TiSn2NbS8 (space group P3m1) / BEEF-vdW / mean density of states in a window of roughly ±0.4 eV centred on EF 0.299 states/eV per atom
Sn4S5Se2Te (space group P3m1, trigonal) / HSE06+D3(BJ) / mean density of states in a window of roughly ±0.4 eV centred on EF 0.093 states/eV per atom
Zr3Nb2Se10 (space group C2/m) / rev-vdW-DF2 / mean density of states in a window of roughly ±0.4 eV centred on EF 0.377 states/eV per atom
La8P4Se2S (space group C2/m, monoclinic) / rev-vdW-DF2 / mean density of states in a window of roughly ±0.4 eV centred on EF 0.527 states/eV per atom
ZrTiFe2Ir2Ga2 (space group P-4m2, tetragonal), P-4m2 order with 67% unlike pairs / DFT-PBEsol / mean density of states in a window of roughly ±0.4 eV centred on EF 0.346 states/eV per atom / energy measured from that of the P-4m2 ordering with an unlike-pair fraction of 100% 50.11 meV/atom
Ta2Cr2AlC3 (space group P63/mmc, hexagonal) / DFT-r2SCAN / mean density of states in a window of roughly ±0.4 eV centred on EF 0.237 states/eV per atom / spin polarization ratio near the Fermi energy 1.76 % / highest spin magnetic moment among all atomic sites 1.796 μB
Pb4GeSi7 (space group P3m1, trigonal), at 8 GPa / WC / mean density of states in a window of roughly ±0.4 eV centred on EF 0.296 states/eV per atom
Sb3Te4 (space group P63/m, hexagonal) / DFT-r2SCAN / mean density of states in a window of roughly ±0.4 eV centred on EF 0.489 states/eV per atom
ZrTiN2 (space group Cm) / DFT-PBEsol / mean density of states in a window of roughly ±0.4 eV centred on EF 0.389 states/eV per atom / energy relative to the C2 ordering -8.519 meV/atom
Co6Ga5Al (space group Cmmm) / DFT-PBEsol / mean density of states in a window of roughly ±0.4 eV centred on EF 0.600 states/eV per atom / Hill-averaged shear modulus GH 84.04 GPa / Hill-averaged Young's modulus 221.2 GPa / Poisson's ratio (Voigt–Reuss–Hill average) 0.316 / polycrystalline longitudinal sound velocity 5.945 km/s / speed of sound (shear waves, polycrystal) 3.083 km/s
AgSb2Br12 (space group P-1, triclinic) / HISS / mean density of states in a window of roughly ±0.4 eV centred on EF 0.194 states/eV per atom
ZnTi2O4 (space group Fd-3m), -1% biaxial strain in the (111) plane / DFT-r2SCAN / mean density of states in a window of roughly ±0.4 eV centred on EF 0.561 states/eV per atom / strain energy 1.643 meV/atom / mean in-plane stress (negative in compression) -2.397 GPa
Nb2MoReSe8 (space group P3m1), -2% biaxial strain in the (0001) plane / DFT-HSE06 / mean density of states in a window of roughly ±0.4 eV centred on EF 0.446 states/eV per atom
SnTe2 (tin ditelluride) (space group Pa-3, cubic), started as pyrite / TASK (remark: doubtful) / mean density of states in a window of roughly ±0.4 eV centred on EF 0.486 states/eV per atom
Sc2Ni9Ga (space group P4/mmm), -1.2% biaxial strain in the (001) plane / DFT-HSE06 (remark: doubtful: the cells may be in different spin or electronic states, so their differences needn't come from the stated change) / mean density of states in a window of roughly ±0.4 eV centred on EF 0.305 states/eV per atom / spin polarization ratio near the Fermi energy -39.56 % / highest spin magnetic moment among all atomic sites 0.580 μB / strain energy 2.040 meV/atom / mean in-plane stress (negative in compression) -2.146 GPa
UWB4 (space group Cmmm) / DFT (LDA) (remark: doubtful: the average over energy may be far from the value at the Fermi level itself, and can even change the other way) / mean density of states in a window of roughly ±0.4 eV centred on EF 0.825 states/eV per atom